the reaction CH3CHOH* → CH2CHOH* + H* on Ru(0001) | r2SCAN+rVV10//rev-vdW-DF2 (remark: not checked against measurements) | ΔE of reaction with adsorbates at infinite separation: -0.53 eV
AlH3 on the mixed aluminum/cobalt-terminated CoAl (110) surface | detailed balance with unit sticking on r2SCAN+rVV10//rev-vdW-DF2 (remark: the same calculation in rev-vdW-DF2 missed its lab check on binding energies; the slab's lower magnetic state isn't used) | log10 of the rate constant for desorption in s⁻¹ at 200 °C: -27.8 | log10 of the rate constant for desorption in s⁻¹ at 300 °C: -20.2 | log10 of the rate constant for desorption in s⁻¹ at 400 °C: -15.0
low-density a-InGaZnO4 (ρ = 5.53 g/cm³), Zn atom (bonded to 4 O; 2.97 Å from the defect) at interstitial H (charge +1; as a hydroxyl; nearest metals Zn at 2.3 Å, Ga at 2.5 Å, In at 2.6 Å, Zn at 2.8 Å and In at 2.9 Å) | LAK on r2SCAN geometries (remark: such values missed their lab check; a learned potential made the glass) | ⁶⁷Zn quadrupolar coupling constant C_Q: 4.7 MHz
regular O atom near the a-Al2O3/a-InGa3Zn2O8 interface, 1.6 Å into the amorphous InGa3Zn2O8 from interface 2, total charge +1, reaction: O-H → H on another O, sought towards the channel's middle | HISS + transition-state theory with a kT/h prefactor (remark: one path at one site in one model; not checked against measurements) | log10 kf (kf in s⁻¹, ZPE-corrected) at 125 °C: 6.1 | log10 kf (kf in s⁻¹, ZPE-corrected) at 400 °C: 9.1
gas-phase dissociative electron attachment e⁻ + As(NMe2)3 → As(NMe2)2 + NMe2⁻ | PBE0-D3(BJ)//ωB97X-D3(BJ) (remark: not checked against measurements) | thermodynamic energy threshold E_thr at 0 K: 1.91 eV
aqueous [RuF3(H2O)3]⁺/[RuF3(H2O)3] redox couple | PBE0-D3(BJ)/SMD//B3LYP-D4 with no outer waters and a literature proton hydration energy (remark: the same calculation in ωB97M-V/SMD missed its lab check; the method's mean absolute error on like measurements is 0.38 V) | standard reduction potential vs. SHE: 0.95 V
a-InGaZnO (In:Ga:Zn = 1:1:2), O atom (neighbours Ga at 1.84 Å (which has 4 O), Zn at 1.94 Å (4 O), Zn at 1.94 Å (4 O); 2.58 Å from the defect) at an O vacancy holding one H (charge -1; as H on metal; the missing O was bonded to 1 In and 2 Zn; nearest metals Zn at 1.9 Å, Zn at 2.3 Å, Zn at 2.9 Å, In at 2.9 Å and Zn at 3.3 Å) | HSE06 ΔSCF on r2SCAN geometries (remark: not checked against measurements; a learned potential made the glass; it may ionize in a larger cell; metals trap two of the electrons, and in HSE06 such forms are almost never as stable as charge +1; includes a lasting rearrangement of the glass; without the cell's charged background, about 0.2 eV higher per unit of positive charge) | O 1s core-level binding energy shift relative to the O average in the defect-free film: 0.47 eV
beta-Si3N4 (No. 176), magnesium–phosphorus complex (MgSi–PSi), charge -1, atom: Mg with 4 N at 1.93 to 1.98 Å, part of the defect | r2SCAN | Mg Bader charge q (ground state): 1.61 e
Y atom inserted into amorphous TiN, relaxed from the largest voids, site-averaged | r2SCAN (remark: this method missed its lab check; a learned potential made the glass; the glass settled further at some sites; single hops understate the barrier to diffusion) | single-hop diffusion barrier, easiest hop: 1.70 eV | dissolution energy at the saddle point of the lowest-barrier hop, relative to bulk Y: 0.64 eV
reaction RuF(OH)(g) + e⁻ → RuF(g) + OH⁺(g) + 2e⁻ | B2GP-PLYP-D3(BJ)//ωB97X-D3(BJ) (remark: not checked against measurements) | thermodynamic energy threshold E_thr at 0 K: 17.05 eV
unimolecular decomposition MoO2H⁻ → O + Mo(O)H⁻ in vacuum | ωB97M-V//ωB97X-D3(BJ) (remark: not checked against measurements; a ground state's spin is unsure) | E_diss at 0 K: 7.42 eV
potassium copper arsenide KCu4As2 (No. 166), r2SCAN-optimized geometry | LAK + Boltzmann transport with a constant mean free path (remark: the same calculation in r2SCAN missed its lab check; the mean Hall coefficient's sign depends on the scattering that is assumed; so anisotropic that a polycrystal's value can lie far from the mean; numerically unsure, as it hardly conducts in one direction) | 295 K ordinary Hall coeff. (low field, B along a, − for electrons, + for holes): 17.7 ×10⁻¹⁰ m³/C | low-field ordinary RH (295 K, H ∥ c): 5.32 ×10⁻¹⁰ m³/C | orientationally averaged weak-field ordinary Hall coefficient at 295 K: 13.6 ×10⁻¹⁰ m³/C
HfO2 (polar orthorhombic Pca2₁) doped with Y on 6.25% of the cation sublattice and charge-balanced by vacancies on 1.56% of O sites, (111) thin film under +1% epitaxial strain, equal biaxial, one Hf30Y2O63 SQS supercell, single-domain, Cartesian 1 along the longest lattice vector of the polar cell, 3 along +P with fluorite as the zero of polarization | r2SCAN (remark: not checked against measurements) | elastic tensor component C11: 326 GPa | elastic tensor component C22: 387 GPa | elastic tensor component C33: 386 GPa | elastic tensor component C23: 121 GPa | elastic tensor component C13: 91 GPa | elastic tensor component C12: 123 GPa
hydroxylated monoclinic ZrO2(-111), with 4.5 bridging OH per nm², reaction O-H* + Zr(NMe2)4 → O-Zr(NMe2)3* + HNMe2 (Zr(NMe2)4 = tetrakis(dimethylamido)zirconium), 1.33 nm² cell | HSE06-D3(BJ)//r2SCAN+rVV10 (remark: not checked against measurements) | reaction energy before product desorption, relative to the separated reactants: -3.59 eV | net reaction energy with reactants and products at infinite separation: -3.59 eV | byproduct desorption energy, E_des: 0.00 eV
amorphous Y2O3, reaction Y-O + HF → Y-F + H-O of one molecule with one Y-O bond, at one 2.18 Å bond picked for a low product, with the attacked Y bonded to 6 O, and the leaving O to 3 Y at angles of 98° and 110° to the bond | rev-vdW-DF2 on r2SCAN+rVV10 geometries (remark: the same calculation in r2SCAN+rVV10 missed its lab check on reaction energies; a learned potential made the glass; other bonds change too; the search is unsure in glasses with a metal; the molecule falls apart with no barrier; the attacked bond doesn't fully break) | ΔEr with respect to the isolated gas molecule and the empty glass host (exothermic if < 0): -2.23 eV
reaction Si3H8* → SiH3SiHSiH3* + H* on Si-terminated CoSi2(111) precovered with 6.3 CH2CHCH2 per nm², supercell area of 1.12 nm² | harmonic transition-state theory on optB88-vdW//rev-vdW-DF2 (remark: the same calculation in rev-vdW-DF2 missed its lab check on clean surfaces' barriers; the surface itself rearranges; the search may have missed a lower arrangement of the layer; the barrier may be too low, as DFT didn't follow the whole path) | base-10 logarithm of the forward reaction rate constant in s⁻¹ at 200 °C: -10.8 | base-10 logarithm of the forward reaction rate constant in s⁻¹ at 300 °C: -7.0 | base-10 logarithm of the forward reaction rate constant in s⁻¹ at 400 °C: -4.4 | log10(reaction probability per collision from the gas) at 300 °C, site blocking by the layer ignored: -17.9